| formula | space group | case | functional | ionization energy [eV] |
|---|---|---|---|---|
| cotunnite (PbCl2) | - | (010) face, film thickness 6.7 Å | HSE06@PBE | 7.97 |
| ordered Si0.5Ge0.5O2 | Cmmm | (010) face, film thickness 9.3 Å | GGA-PBE | 7.53 |
| cubic InN | - | (110) face, film thickness 8.9 Å | GGA-PBE | 5.16 |
| 2H-AgAlO2 | - | (11-20) face, film thickness 5.8 Å | GGA-PBEsol | 5.36 |
| LiCrPBr | P3m1 | (11-20) face, film thickness 7.0 Å | GGA-PBEsol | 4.62 |
| Hg3Zn2Se2Te3 | R3m | (11-20) surface, 6.7 Å film | GGA-PBE | 5.25 |
| w-BN | P63mc | (10-10) surface, 4.4 Å film | GGA-PBEsol | 5.82 |
| wurtzite SnC | - | (10-10) face, 9.2-Å-thick slab passivated with hydrogen | GGA-PBEsol | 4.49 |
| Ba2AgSb | Fm-3m | (110) face, film thickness 11.8 Å | GGA-PBE | 2.92 |
| Ga3As2Sb | P3m1 | (11-20) surface, 8.2 Å film | HSE | 5.19 |
| PbSnSSe | R3m | (11-20) face, film thickness 6.3 Å | HSE06@PBE | 4.47 |
| InS | - | ultrathin sheet | LDA | 6.61 |